Calculated properties

| crystal | space group | system | method | remark | result |
|---|---|---|---|---|---|
| BiRuSbO6 | P-31c | (10-10) surface, ending in half a plane of Bi2O4 over RuSb | DFT-r2SCAN | - | direction-averaged surface stress (tensile positive) -0.1 N/m |
| Ba3 Ge4 | #65 | Ba–Ge exchange defect, charge: 0 | DFT-r2SCAN | ends as another defect, in which an exchanged atom lies far from the site that it was given | defect formation energy E_form of a closely spaced antisite pair 2.63 eV |
| Ca1 Ge1 O5 Zr1 | #2 | La_Ca | DFT-HSE06 | - | ε(+1/-1) − E_v 4.87 eV; E_c − ε(+1/-1) 0.80 eV |
| Mg3 N4 Si1 Sr1 | #88 | Co_Mg, site 16f at 0.02 0.41 0.56, in the growth that favours it most | r2SCAN with HSE06 band edges | - | defect formation energy ΔH_D,q (q = -3, E_F = E_V) 11.80 eV |
| Al2 Co3 Fe1 | #123 | (001) facet, Co-terminated, with Fe beneath | DFT-r2SCAN | - | work function Φ 4.14 eV |
| NaTl-type NaIn | - | (100) facet, terminated by a half-occupied layer of NaIn, with NaIn beneath | DFT-r2SCAN | - | outward relaxation of surface Na atoms relative to the slab center 0.27 Å; outward relaxation of surface In atoms relative to the slab center -0.20 Å |
| Br6 Cu2 Os1 | #148 | - | r2SCAN+rVV10 | - | E_form -0.27 eV atom⁻¹ |
| Ga0.923B0.077P | #216 | random-alloy phase | DFT-r2SCAN | - | mixing enthalpy ΔH_mix 42.4 meV per atom; alloy interaction parameter 1.195 eV per shared site; density ρ 4.10 g/cm3; unit-cell volume increase over the Vegard value -0.1 % |
| IGZO (InGaZnO4) | #10 | F_i-Li_Zn, an ordered alloy | DFT-HSE06 | Li_Zn–F_i can rearrange into a lower defect; F_i can rearrange into a lower defect | binding energy E_b (isolated defects minus complex) for Li_Zn^-1 + F_i^0 → (Li_Zn–F_i)^-1 0.29 eV; binding energy E_b (isolated defects minus complex) for Li_Zn^-1 + F_i^-1 → (Li_Zn–F_i)^-2 -0.30 eV |
| m-zirconia | - | Ge_Zr-Ge_Zr | DFT-HSE06 | - | metastable ε(0/-1) − E_v 4.07 eV; metastable E_c − ε(0/-1) 1.14 eV; metastable ε(-1/-2) − E_v 3.33 eV; metastable E_c − ε(-1/-2) 1.88 eV; metastable ε(-2/-3) − E_v 4.45 eV; metastable E_c − ε(-2/-3) 0.76 eV |
| Ba7SrTi8O24 | I4mm | O vacancy, site 8d at 0.25 0 0.87, in the growth that favours it most | r2SCAN with HSE06 band edges | further charges may be stable; By its imaginary polar vibration the perfect crystal would distort at 0 K, and these numbers are for the undistorted form | defect formation energy ΔH_D,q (q = +2, E_F = E_V) -6.12 eV |
| LiTlNd2Mo4O16 | C2/c | Li on Nd's site | r2SCAN with HSE06 band edges | further charges may be stable; 4f levels left out | ε(-1/-2) − E_v 1.17 eV; E_c − ε(-1/-2) 2.64 eV |
| Bi2 Ge2 O7 | #12 | (110) facet, O-terminated, with O and Bi beneath | DFT-r2SCAN | - | outward relaxation of surface O atoms relative to the slab center -0.79 Å |
| Ba1 Fe2 O5 Y1 | #123 | (103) facet, O-terminated, with Fe, O, YO0.5 (out of YO) and O beneath, from the bulk band edges | r2SCAN+U | - | ionization energy 4.45 eV |
| ordered Ge0.25Si0.75 | #115 | excess electron self-trapped as a small polaron | DFT-r2SCAN | no self-trapped carrier was found | polaron stabilization energy 0.00 eV |
| pentalithium aluminate (Li5AlO4) | #61 | C_O, site 8c at 0.01 0.51 0.75, in the growth that favours it most | r2SCAN with HSE06 band edges | further charges may be stable | midgap formation energy 3.42 eV |